GaAs, Si–Cu defect pair (SiGa–CuGa), charge -1, Cs symmetry, local vibrational mode: the 2nd highest of 3
functional: r2SCAN
isotope shift of the harmonic wavenumber (³⁰Si in place of ²⁸Si at the defect's Si): -9.9 cm-1

hexagonal La₂O₃ [P3̄m1], Sr–N defect pair (SrLa–NO), charge +3, at a 4-fold site of O, C1 but nearly Cs symmetry, local vibrational mode: the highest of 3
functional: r2SCAN
remark: its lab check passed, but had no case like this
isotope shift of the harmonic wavenumber (¹⁵N in place of ¹⁴N at the defect's N): -21.1 cm-1

MgO [Fm-3m], B on Mg's site, charge +1, C3v symmetry, local vibrational mode: the highest of 3, 2-fold degenerate
functional: r2SCAN
remark: its lab check passed, but had no case like this
isotope shift of the harmonic wavenumber (¹⁰B in place of ¹¹B at the defect's B): 41.5 cm-1

ZnSe, vacancy–N defect pair (VSe–NSe), charge +1, Cs symmetry, local vibrational mode: the 2nd highest of 4
functional: r2SCAN
remark: the structure may be metastable in r2SCAN
isotope shift of the harmonic wavenumber (¹⁵N in place of ¹⁴N at the defect's N): -17.2 cm-1

cubic Sc₂O₃ [Ia3̄], vacancy–N defect pair (VSc–NO), charge +4, C1 symmetry, local vibrational mode: the 2nd highest of 5 found about its light atoms
functional: r2SCAN
remark: its lab check passed, but had no case like this
isotope shift of the harmonic wavenumber (¹⁵N in place of ¹⁴N at the defect's N): -30.6 cm-1
isotope shift of the harmonic wavenumber (¹⁸O in place of ¹⁶O at an O 1.25 Å from the defect's N): -12.1 cm-1

bixbyite Y₂O₃, substitutional Si on the Y site (SiY), charge +2, C1 but nearly C2 symmetry, local vibrational mode: the highest of 4, mainly a stretch of O-Si
functional: r2SCAN
remark: its lab check passed, but had no case like this
isotope shift of the harmonic wavenumber (³⁰Si in place of ²⁸Si at the defect's Si): -10.7 cm-1
isotope shift of the harmonic wavenumber (¹⁸O in place of ¹⁶O at an O 1.68 Å from the defect's Si): -14.2 cm-1

α-quartz GeO₂ [P3₁21], P–N defect pair (PGe–NO), charge 0, C1 symmetry, local vibrational mode: the 4th highest of 7, in a phonon gap
functional: r2SCAN
remark: its lab check passed, but had no case like this
isotope shift of the harmonic wavenumber (¹⁵N in place of ¹⁴N at the defect's N): -0.9 cm-1

GaP, Si–O defect pair (SiGa–OP), charge 0, Cs symmetry, local vibrational mode: the 5th highest of 6, in a phonon gap
functional: r2SCAN
remark: its lab check passed, but had no case like this
isotope shift of the harmonic wavenumber (¹⁸O in place of ¹⁶O at the defect's O): -2.1 cm-1
isotope shift of the harmonic wavenumber (³⁰Si in place of ²⁸Si at the defect's Si): -1.3 cm-1

Ge, Li–B defect pair (Liᵢ–B_Ge), at the measured lattice, charge 0, C3v symmetry, local vibrational mode: the 3rd highest of 4, 2-fold degenerate
functional: r2SCAN
remark: may depend on the cell's size and k-points
isotope shift of the harmonic wavenumber (⁶Li in place of ⁷Li at the defect's Li): 27.0 cm-1

ordered Hf₀.₅Zr₀.₅O₂ [Pc], C–Al defect pair (CO–AlHf), polar orthorhombic phase, Hf and Zr in alternate (001) planes, charge +3, at a 3-fold site of O, C1 symmetry, local vibrational mode: the 2nd highest of 3, an asymmetric O-C-O stretch
functional: r2SCAN
remark: its lab check passed, but had no case like this
isotope shift of the harmonic wavenumber (¹³C in place of ¹²C at the defect's C): -33.2 cm-1
isotope shift of the harmonic wavenumber (¹⁸O in place of ¹⁶O at an O 1.30 Å from the defect's C): -18.4 cm-1

4H-SiC, Sc–B defect pair (ScSi–BSi), 4H polytype, charge -1, Cs symmetry, local vibrational mode: the highest of 4, in a phonon gap
functional: r2SCAN
remark: its lab check passed, but had no case like this
isotope shift of the harmonic wavenumber (¹⁰B in place of ¹¹B at the defect's B): 5.4 cm-1

GaN, N–B defect pair (Nᵢ–B_Ga), charge 0, Cs symmetry, local vibrational mode: the 10th highest of 10, in a phonon gap
functional: r2SCAN
remark: its lab check passed, but had no case like this
isotope shift of the harmonic wavenumber (¹⁵N in place of ¹⁴N at the defect's N): -2.5 cm-1
isotope shift of the harmonic wavenumber (¹⁰B in place of ¹¹B at the defect's B): 1.3 cm-1

sinoite (Si₂N₂O), substitutional B on the Si site (BSi), charge +1, C1 symmetry, local vibrational mode: the 2nd highest of 3, mostly of atoms other than the defect's B, in a phonon gap
functional: r2SCAN
remark: its lab check passed, but had no case like this
isotope shift of the harmonic wavenumber (¹⁰B in place of ¹¹B at the defect's B): 4.4 cm-1

zinc-blende GaSb [F-43m], interstitial H next to interstitial H, charge 0, C1 but nearly Cs symmetry, local vibrational mode: the 3rd highest of 4, mainly a rattling of the whole H2 molecule
functional: r2SCAN
isotope shift of the harmonic wavenumber (D in place of H at both of the defect's H): -173.0 cm-1
harmonic H/D wavenumber ratio (D in place of H at both of the defect's H): 1.407

zinc-blende Si₀.₅Ge₀.₅, F–Sn defect pair (Fᵢ–Sn_Ge), an ordered alloy, charge -1, C3v symmetry, local vibrational mode: the 2nd highest of 3, in a phonon gap
functional: r2SCAN
remark: its lab check passed, but had no case like this; may depend on the cell's size and k-points
isotope shift of the harmonic wavenumber (³⁰Si in place of ²⁸Si at a Si 1.80 Å from the defect's F): -3.7 cm-1

polar orthorhombic HfO₂ [Pca2₁], Ti–N defect pair (TiHf–NO), charge +1, at a 3-fold site of O, C1 symmetry, local vibrational mode: the only one, mainly a stretch of O-N
functional: r2SCAN
remark: its lab check passed, but had no case like this; may lie within the host's longitudinal optical band
isotope shift of the harmonic wavenumber (¹⁵N in place of ¹⁴N at the defect's N): -13.3 cm-1
isotope shift of the harmonic wavenumber (¹⁸O in place of ¹⁶O at an O 1.51 Å from the defect's N): -15.1 cm-1

AlAs, H–C defect pair (Hᵢ–C_As), charge -2, C2v symmetry, local vibrational mode: the 5th highest of 14
functional: r2SCAN
isotope shift of the harmonic wavenumber (¹³C in place of ¹²C at the defect's C): -20.6 cm-1

AlN, Si–B defect pair (SiAl–BAl), charge +1, C1 symmetry, local vibrational mode: the highest of 4
functional: r2SCAN
remark: may lie within the host's longitudinal optical band
isotope shift of the harmonic wavenumber (¹⁰B in place of ¹¹B at the defect's B): 17.8 cm-1
isotope shift of the harmonic wavenumber (³⁰Si in place of ²⁸Si at the defect's Si): -2.1 cm-1
isotope shift of the harmonic wavenumber (¹⁵N in place of ¹⁴N at an N 1.72 Å from the defect's Si): -5.7 cm-1